DFT results

PBE+D4 gives Sb$_2$OTe$_2$ (P4/nmm) a formation energy of -0.35 eV/atom. PBEsol predicts that Hf4Si3Ge (P2/m) has a formation energy of -0.53 eV/atom. SCAN gives La$_3$Co$_2$ intermetallic (R$\bar{3}$) (remark: doubtful: it includes the strain energy of another functional's geometry) a formation energy of 0.04 eV/atom. PBE gives AgReS$_4$ (silver rhenium sulfide) (I4$_1$/amd) a formation energy of 0.01 eV/atom. LDA predicts that AgNaO (silver sodium oxide) (P4/nmm) has a formation energy of -0.67 eV/atom. PBEsol gives bismuth antimonide (F$\bar{4}$3m) a formation energy of 0.32 eV/atom. PET-OMAD-S (machine-learned potential) predicts that ordered Sn$_{0.5}$Ge$_{0.5}$Te (Fd$\bar{3}$m) has a formation energy of -0.19 eV/atom. LDA predicts that Co$_2$MoVSb$_4$ (cobalt molybdenum vanadium antimonide) (P$\bar{6}$m2) has a formation energy of -0.06 eV/atom. rev-vdW-DF2 gives NbWTaSi$_6$ (niobium tungsten tantalum silicide) (Fmm2) a formation energy of -0.32 eV/atom. PBE gives CaPbTi$_2$O$_5$Te (Amm2) a formation energy of -2.31 eV/atom. r²SCAN gives TaZrN (tantalum zirconium nitride) (P4/nmm) a formation energy of -0.83 eV/atom. PBEsol gives SrCaPI (Pmm2) a formation energy of -1.16 eV/atom. AM05 predicts that HfSi$_5$N$_8$ (Pm) (remark: doubtful: it includes the strain energy of another functional's geometry) has a formation energy of -1.22 eV/atom. MACE-MPA-0 (machine-learned potential) gives Mn$_2$AlP$_2$ (manganese aluminum phosphide) (Cmmm) (remark: doubtful: it relaxed to a cell whose proportions differ from the given one's by over 8%) a formation energy of -0.06 eV/atom. r²SCAN gives PbSi$_2$C$_2$Sn (P3m1) (remark: doubtful: it includes the strain energy of another functional's geometry) a formation energy of 0.06 eV/atom. PBE+D3(BJ) gives Sn2SSe3 (P-3m1) (P-3m1 order with 12% unlike pairs) a formation energy of -0.41 eV/atom. r2SCAN+D3(BJ) predicts that SnCdO$_2$ (tin cadmium oxide) (P4mm) has a formation energy of -1.15 eV/atom. PBE+D3(BJ) gives InGaSeTe (P$\bar{3}$m1) a formation energy of -0.33 eV/atom. r2SCAN+rVV10 predicts that Sb2AlP3 (P3m1) (remark: doubtful: it includes the strain energy of another functional's geometry) has a formation energy of 0.02 eV/atom. r2SCAN+rVV10 predicts that lead indium tantalate (Pmm2) (remark: doubtful: it includes the strain energy of another functional's geometry) has a formation energy of -2.15 eV/atom. PBE predicts that Hf$_2$PdPtGeSi (Pmm2) has a formation energy of -0.86 eV/atom. LDA predicts that monoclinic I2InP2V (Pm) (remark: doubtful: it includes the strain energy of another functional's geometry) has a formation energy of -0.24 eV/atom. MACE-MPA-0 (machine-learned potential) predicts that FeNiB (iron nickel boride) (Fmmm) has a formation energy of -0.25 eV/atom. PBEsol predicts that ordered InAs$_{0.75}$Sb$_{0.25}$ (Cm) has a formation energy of -0.14 eV/atom.